[binary-encounter-Bethe (BEB) theory on Hartree-Fock orbitals with an ωB97M-V threshold] gaseous IrCl(PF3)2, name: chlorobis(trifluorophosphine)iridium (remark: not checked against measurements; Hartree-Fock's electronic state may differ from DFT's): total electron-impact ionization cross section at 10 eV = 0.0875 Å², total electron-impact ionization cross section at 12 eV = 0.444 Å², total electron-impact ionization cross section at 15 eV = 1.78 Å², total electron-impact ionization cross section at 20 eV = 4.29 Å², total electron-impact ionization cross section at 30 eV = 9.43 Å², total electron-impact ionization cross section at 50 eV = 14.9 Å²
[r2SCAN] InGaZnO4 quenched into the amorphous state at 270 K ps⁻¹, 24 Zn atoms, undefected host, quenched structure no. 3 (remark: not checked against measurements; a learned potential made the glass): mean initial-state Zn 1s binding-energy shift (of the 18 bonded to 4 O, relative to the mean of all) = 0.04 eV, mean initial-state Zn 1s binding-energy shift (of the 5 bonded to 5 O, relative to the mean of all) = -0.20 eV
[HSE06 ΔSCF on r²SCAN+rVV10 geometries] amorphous HfO2 with 6.7 OH per nm², surface Hf atom (bonded to 6 O, and to Cl of the adsorbate; 1.4 Å below the adsorbate-free surface's top heavy atom) beside reacted MoOCl4 (split into Cl3MoO (on O) and Cl (on Hf)), coverage 0.84 per nm² (remark: its lab check passed, but had no case like this; one small patch, and a learned potential made the glass; its calibration, in a metal, may not carry over; other products may be lower; less sure for a transition metal in a compound): core-level Hf 4f7/2 binding energy (from the vacuum level of the adsorbate-free surface, calibrated to one measured line) = 21.34 eV
[r²SCAN+rVV10] Mg-substituted polar orthorhombic ZrO2 with Mg on 3.12% of cation sites and 1.56% of the O sites vacant to compensate it, ε_xx = ε_yy = -2% referred to the polar phase's (111) plane, this phase's own lowest-energy orientation, one SQS realization, Zr31MgO63: volume per cation site = 33.17 Å³, mean in-plane stress (positive if tensile) = -7.5 GPa
[ωB97X-D3(BJ)] gaseous Mo(CO)2(PF3)⁻, doublet, anion of: dicarbonyl(trifluorophosphine)molybdenum: Hirshfeld charge on the Mo atom = -0.14 e, Hirshfeld charge on each carbonyl ligand = -0.30 e, Hirshfeld charge on the trifluorophosphine ligand = -0.26 e, Hirshfeld spin population on the Mo atom = 0.92, Hirshfeld spin population on each carbonyl ligand = 0.03, Hirshfeld spin population on the trifluorophosphine ligand = 0.02
[spin-polarized r²SCAN+rVV10 on geometries relaxed without spin] short-circuited V(110)/wurtzite AlN(0001)/V(110) capacitor, 8 cation layers thick, bcc V strained to match the film, abrupt interfaces, single domain (remark: the same calculation in r2SCAN+rVV10 missed its lab check; includes any change in the interface's bonding): change in the electron barrier on polarization switching (pointing away from the electrode minus toward it) = -1.12 eV
[r²SCAN with HSE06 band edges] 4H-SiC (space group P63mc), potassium on the carbon site, lattice site of multiplicity 2 and Wyckoff letter b, bonded to 4 Si, bond lengths averaging 1.88 Å (remark: a lower state may be missing): zero phonon line (electron capture at charge +2) = 1.69 eV, relaxation energy (electron capture at charge +2) = 0.17 eV, mean phonon energy (electron capture at charge +2) = 89 meV, lower bound on the Huang Rhys factor (electron capture at charge +2) = 1.9, classical barrier to nonradiative capture (electron capture at charge +2) = 3.52 eV, emission width at 300 K (electron capture at charge +2) = 0.30 eV
[r2SCAN] alpha-quartz SiO2 (space group P3221), complex formed by germanium on the silicon site and a hydrogen interstitial, charge -1, C1 symmetry, local vibrational mode: the 2nd highest of 2, a bend or wag of H across its bond to O, in a phonon gap (remark: its lab check passed, but had no case like this; the structure may be metastable in r2SCAN): harmonic wavenumber = 962 cm-1, harmonic wavenumber (¹⁸O in place of ¹⁶O at an O 0.98 Å from the defect's H) = 944 cm-1
[r2SCAN] V_O+H complex in a-InZnO with In:Zn = 1:5, q = +1, d(H–Zn) = 1.75 Å, d(H–In) = 2.03 Å, d_min(H···O) = 2.79 Å (remark: a learned potential made the glass; this method's wavenumbers just missed their lab check): highest harmonic wavenumber of H = 1140 cm-1, Bader charge of H = -0.46 e
[ωB97M-V//ωB97X-D3(BJ)] gaseous MnCp(OH)⁺, quintet, cation of: (cyclopentadienyl)(hydroxo)manganese: electronic energy of the triplet relative to the quintet = 0.50 eV
[PBE0-D3(BJ)] gaseous Ti(MeCp)H3: shortest Ti-C distance (centre to ligand) = 2.317 Å, longest Ti-C distance (centre to ligand) = 2.334 Å, Ti-H distance (centre to ligand) = 1.713 Å, intrinsic atomic orbital charge on the central Ti = 1.13 e, Bader charge on the central Ti = 1.83 e
[r2SCAN] C at the [001] Σ13 (320) symmetric tilt grain boundary in fcc Cu, solute concentration at the boundary of 1 atom/0.69 nm² (remark: only its sign was checked against measurements): Rice-Wang change in the work of separation per solute atom (negative if embrittling) (solute at its most stable site on either fracture surface) = -0.04 eV, change in the work of separation per area (solute at its most stable site on either fracture surface) = -0.01 J/m²